Computed values

bare Ru(0001), reaction C4H7O2* → C4H7O* + O* at a full inhibitor layer of butanoic acid (bound by nPrCOOH → C4H7O2* + ½ H2; 6.3 per nm²), 1.57 nm² cell
functional: transition-state theory on rev-vdW-DF2//r²SCAN+rVV10
remark: r2SCAN+rVV10 missed its lab check on layers' densities and losses; the products may lie far above their lowest places
decadic logarithm of the reverse reaction rate constant, k in s⁻¹, at 250 °C: 10.2

amorphous Si<sub>3</sub>N<sub>4</sub> surface with 4.3 NH<sub>2</sub> nm⁻² and 4.3 NH nm⁻², reaction NMe3 → C3H9N* (in which the surface's N-Si bond parts; NMe3 = trimethylamine), 1.16 nm² slab cell, gas phase at 10 Pa
functional: transition-state theory on ωB97M-V//r²SCAN+rVV10
remark: r2SCAN+rVV10 missed its lab check on sticking probabilities; its edge-sharing tetrahedra may be unusually reactive; one patch of a glass that a learned potential made; other bonds change too; the slab has a lower form
decadic logarithm of the reverse reaction rate constant, k in s⁻¹, at 250 °C: 2.7

OH-terminated disordered RuO<sub>2</sub> layer on Ru(0001) at 3.8 OH/nm², modelling native ruthenium oxide, reaction O-H* + HfCl4 → O-HfCl3* + HCl, 1.57 nm² slab cell, gas phase at 10 Pa
functional: transition-state theory on rev-vdW-DF2//r²SCAN+rVV10
remark: this method missed its lab check on sticking probabilities; a structure isn't fully relaxed; its electronic state is in doubt; one patch of a glass that a learned potential made; with estimated vibrations
decadic logarithm of the reverse reaction rate constant, k in s⁻¹, at 250 °C: 12.7
base-10 logarithm of the reactive sticking coefficient, 250 °C: -0.3

bare Cu(111), reaction Hf(NMe2)4 → C8H23HfN4* + H* (by C-H scission; Hf(NMe2)4 = tetrakis(dimethylamido)hafnium) at a full inhibitor layer of pivalic acid (bound by tBuCOOH → C5H9O2* + ½ H2; 3.4 per nm²), less one molecule per cell,, 1.48 nm² cell, gas at 10 Pa
functional: transition-state theory on rev-vdW-DF2//r²SCAN+rVV10
remark: not checked against measurements; no path to this product was searched; the inhibitors move aside, over an unknown barrier; with estimated vibrations
decadic logarithm of the reverse reaction rate constant, k in s⁻¹, at 250 °C: 6.7

clean W(110), reaction CH3O3S* → CH3O2S* + O* at a full inhibitor layer of methanesulfonic acid (bound by MeSO3H → CH3SO3* + ½ H2; 6.1 per nm²), surface cell area 1.48 nm²
functional: transition-state theory on rev-vdW-DF2//r²SCAN+rVV10
remark: r2SCAN+rVV10 missed its lab check on layers' densities and losses; the products may lie far above their lowest places
decadic logarithm of the reverse reaction rate constant, k in s⁻¹, at 250 °C: -7.0

clean Mo(110), reaction [C8H17S]* + MoCl5 → Cl* + [C8H17S]MoCl4* at a full inhibitor layer of 1-octanethiol (bound by OctSH → C8H17S* + ½ H2; 5.9 per nm²), 1.54 nm² slab cell, gas phase at 10 Pa
functional: transition-state theory on r²SCAN+rVV10
remark: not checked against measurements; from a constrained structure, not a true saddle; the top may be a constrained point on the way into the layer; with estimated vibrations
decadic logarithm of the reverse reaction rate constant, k in s⁻¹, at 400 °C: -5.0
base-10 logarithm of the reactive sticking coefficient, 400 °C: -16.0

bare TiN(100), reaction [C2H3O2]* + Zr(NMe2)4 → NMe2* + [C2H3O2]Zr(NMe2)3* (Zr(NMe2)4 = tetrakis(dimethylamido)zirconium) at a full inhibitor layer of acetic acid (bound by AcOH → C2H3O2* + ½ H2; 5.6 per nm²), less one molecule per cell,, 1.78 nm² cell, gas at 10 Pa
functional: transition-state theory on optB88-vdW//r²SCAN+rVV10
remark: not checked against measurements; from a constrained structure, not a true saddle; the top may be a constrained point on the way into the layer; with estimated vibrations
decadic logarithm of the reverse reaction rate constant, k in s⁻¹, at 250 °C: 12.7

amorphous Al<sub>2</sub>O<sub>3</sub> surface bearing 7.2 OH groups per nm², reaction [C2H3O2]* + Hf(NMe2)4 → NMe2* + [C2H3O2]Hf(NMe2)3* (Hf(NMe2)4 = tetrakis(dimethylamido)hafnium) at a full inhibitor layer of acetic acid (bound by AcOH + OH* → C2H3O2* + H2O; 5.4 per nm²), less one molecule per cell,, 1.11 nm² slab cell, gas phase at 10 Pa
functional: transition-state theory on ωB97M-V//r²SCAN+rVV10
remark: not checked against measurements; in the adsorbed product the ligand only bridges to the surface; one patch of a glass that a learned potential made; the reference layer relaxed to a lower form; the slab has a lower form; with estimated vibrations
decadic logarithm of the reverse reaction rate constant, k in s⁻¹, at 250 °C: -0.8

methylated a-SiO<sub>2</sub> representing SiOCH, with surface densities of 2.8 nm⁻² for Si-CH<sub>3</sub> and 1.4 nm⁻² for OH, reaction [C5H9N2]* + RuO4 → [C5H9N2]O2RuO2* at a full inhibitor layer of 1,3-dimethylimidazol-2-ylidene (bound by IMe + H* → C5H9N2*; 0.7 per nm²), 1.45 nm² slab cell, gas phase at 10 Pa
functional: transition-state theory on r²SCAN+rVV10
remark: not checked against measurements; a product has no bond to the surface, and might desorb; an unconfirmed saddle; one patch of a glass that a learned potential made; the slab may have a lower form; with estimated vibrations
decadic logarithm of the reverse reaction rate constant, k in s⁻¹, at 250 °C: 0.6

bare C54-TiSi2(001), reaction Ru(chd)(CO)3 → Ru(chd)(CO)2* + CO* (with further changes of bonds; Ru(chd)(CO)3 = tricarbonyl(1,3-cyclohexadiene)ruthenium), 1.57 nm² cell, gas at 10 Pa
functional: transition-state theory on r²SCAN+rVV10
remark: this method missed its lab check on sticking probabilities; other bonds change too; the slab has a lower form; with estimated vibrations
decadic logarithm of the reverse reaction rate constant, k in s⁻¹, at 250 °C: 0.8
base-10 logarithm of the reactive sticking coefficient, 250 °C: 0.0

amorphous HfO<sub>2</sub> surface bearing 6.7 OH groups per nm², reaction O-H* + Ru(EtCp)2 → O-Ru(EtCp)* + EtCpH (Ru(EtCp)2 = bis(ethylcyclopentadienyl)ruthenium) at a full inhibitor layer of acetylacetone (enol) (bound by Hacac + OH* → C5H7O2* + H2O; 3.3 per nm²), 1.19 nm² slab cell, gas phase at 10 Pa
functional: transition-state theory on optB88-vdW//r²SCAN+rVV10
remark: not checked against measurements; a higher saddle may lie on the way; a surface atom is drawn up, over an unknown barrier; an unconfirmed saddle; one patch of a glass that a learned potential made; with estimated vibrations
decadic logarithm of the reverse reaction rate constant, k in s⁻¹, at 250 °C: 8.8
base-10 logarithm of the reactive sticking coefficient, 250 °C: -35.1

hydroxylated monoclinic ZrO2(-111), with 4.5 bridging OH per nm², reaction O-H* + Si(nPr)(OMe)3 → O-Si(nPr)(OMe)2* + MeOH (Si(nPr)(OMe)3 = trimethoxy(propyl)silane), 1.33 nm² cell, gas at 10 Pa
functional: transition-state theory on HSE06-D3(BJ)//r²SCAN+rVV10
remark: r2SCAN+rVV10 missed its lab check on sticking probabilities
decadic logarithm of the reverse reaction rate constant, k in s⁻¹, at 250 °C: 7.9
base-10 logarithm of the reactive sticking coefficient, 250 °C: 0.0

a-Si<sub>2</sub>N<sub>2</sub>O (NH<sub>2</sub>: 1.7 nm⁻², OH: 3.4 nm⁻², NH: 3.4 nm⁻²), reaction O-H* + MoF6 → O-MoF5* + HF, 1.18 nm² slab cell, gas phase at 10 Pa
functional: transition-state theory on HSE06-D3(BJ)//r²SCAN+rVV10
remark: r2SCAN+rVV10 missed its lab check on sticking probabilities; its edge-sharing tetrahedra may be unusually reactive; one patch of a glass that a learned potential made; the slab has a lower form
decadic logarithm of the reverse reaction rate constant, k in s⁻¹, at 250 °C: 2.3
base-10 logarithm of the reactive sticking coefficient, 250 °C: -2.3

clean Pt(111), reaction MoCl5 → MoCl4* + Cl* at a full inhibitor layer of acetylacetone (enol) (bound by Hacac → C5H7O2* + ½ H2; 2.4 per nm²), less one molecule per cell,, 1.67 nm² slab cell, gas phase at 10 Pa
functional: transition-state theory on optB88-vdW//r²SCAN+rVV10
remark: not checked against measurements; with estimated vibrations
decadic logarithm of the reverse reaction rate constant, k in s⁻¹, at 400 °C: 10.7

clean Co(0001), reaction C2H3O2* → C2H3O* + O* at a full inhibitor layer of acetic acid (bound by AcOH → C2H3O2* + ½ H2; 6.8 per nm²), surface cell area 1.47 nm²
functional: transition-state theory on optB88-vdW//r²SCAN+rVV10
remark: r2SCAN+rVV10 missed its lab check on layers' densities and losses; other bonds change too; the products may lie far above their lowest places
decadic logarithm of the reverse reaction rate constant, k in s⁻¹, at 250 °C: 12.9

4H-SiC(0001), with one H on each top Si atom, reaction Si-H* + HfCl4 → Si-Cl* + HfHCl3, 0.98 nm² cell, gas at 10 Pa
functional: transition-state theory on HSE06-D3(BJ)//r²SCAN+rVV10
remark: r2SCAN+rVV10 missed its lab check on sticking probabilities; on the hexagonally stacked one of this polytype's two terraces; other bonds change too
decadic logarithm of the reverse reaction rate constant, k in s⁻¹, at 250 °C: 7.5